First-principles data

| compound | space group | system | method | remark | result |
|---|---|---|---|---|---|
| the reaction cyclo[C(CH2CH2)CHCHCHCH]* + O* → cyclo[C(CHCH2)CHCHCHCH]* + OH* on Ru(10-11) | - | - | rev-vdW-DF2 | not checked against measurements | reaction energy (each species adsorbed separately) -0.15 eV |
| hydroxylated monoclinic HfO2(-111), with 2.3 terminal OH, 2.3 bridging OH and 2.3 H2O per nm² | - | band of the bend of OH bonded to Hf (3 modes per cell), 1.3 nm² cell | GGA-PBEsol | such values missed their lab check in r2SCAN+rVV10 | harmonic wavenumber (intensity-weighted mean) 692 cm-1 |
| clean Mo(110) | - | C atom (in C3H9Si; bonded to 3 H and Si, and to Mo of the surface; one of 2 alike) of the adsorbed product of the step SiMe3(NMe2) → SiMe3* + NMe2*, at a coverage of 0.89/nm² | r²SCAN on r²SCAN+rVV10 geometries | the product may have lower forms | Bader charge of C (ground state) -0.75 e; Bader charge of C (with the core hole, counting its charge) -1.39 e; adsorbate's gain of Bader electrons with the core hole (which overstates the charge transfer) 0.60; range of the initial-state C 1s shifts over the like atoms (highest less lowest) 0.06 eV |
| Cu2O | Pn-3m, #224 | iron at an interstitial site | HSE | a lower state may be missing; the guest may have taken a host atom's site; a further charge may be stable; this method missed its lab check | highest stable charge 2 e |
| gaseous WHF2⁻ | - | triplet, anion of: difluorohydridotungsten | PBE0-D3(BJ)//ωB97X-D3(BJ) | the singlet is spin-contaminated, so the true gap may differ much; a ground state's spin is unsure | electronic energy of the singlet relative to the triplet 0.08 eV |
| amorphous Ga-Zn oxide (Ga:Zn = 1:1) | - | Zn atom (neighbours O at 1.93, 1.95, 1.95 and 2.11 Å; nearest metal Zn at 2.75 Å; 3.79 Å from the defect) at an O vacancy (charge +1; the missing O was bonded to 1 Ga and 2 Zn; nearest metals Ga at 1.6 Å, Zn at 1.8 Å, Zn at 2.3 Å, Ga at 3.1 Å and Ga at 3.5 Å) | LAK on r²SCAN geometries | not checked against measurements; a learned potential made the glass; the isotropic part lacks core polarization; this form is never the stable one in HSE06 | isotropic ⁶⁷Zn hyperfine coupling -4.7 MHz; principal ⁶⁷Zn hyperfine value (smallest in size) -4.3 MHz; principal ⁶⁷Zn hyperfine value (middle in size) -4.7 MHz; principal ⁶⁷Zn hyperfine value (largest in size) -4.9 MHz |
| non-crystalline In–Ga–Zn oxide with [In]:[Ga]:[Zn] = 3:1:2 | - | In atom (bonded to 6 O; 3.46 Å from the defect) at an O vacancy holding one H (charge -1; as H on metal; the missing O was bonded to 3 In and 1 Zn; nearest metals Zn at 1.7 Å, In at 2.1 Å, In at 2.4 Å, In at 2.5 Å and In at 3.5 Å) | r²SCAN | not checked against measurements; a learned potential made the glass; it may ionize in a larger cell; metals trap two of the electrons, and in HSE06 such forms are almost never as stable as charge +1; without the cell's charged background, about 0.2 eV higher per unit of positive charge; with the core hole its sign may differ | initial-state In 1s binding-energy shift (relative to its element's mean in the defect-free film) -0.21 eV; initial-state In 1s binding-energy shift (relative to the same atom without the defect) -0.10 eV |
| aqueous oxidation of the Si-Si bond of SiH3-SiH3 (a cluster model of silicon) by peracetic acid with HF | - | 3 extra explicit H2O, preassociated etchant at 1 mol/L, concerted oxidation | ωB97M-V/SMD//B3LYP-D4 | this method missed its lab check | Gibbs energy barrier at 25 °C (largest rise from the reactants or any minimum reached first) 120.9 kJ/mol; log10 of the Eyring rate per bond in s⁻¹ (25 °C, 1 mol/L of preassociated etchant) -8.4 |